DFT results

We ran HSE06 hybrid DFT on LiBiO₃ (lithium bismuthate) in R3̄ and found that its total magnetic moment per atom is 0.00 Bohr magnetons per atom.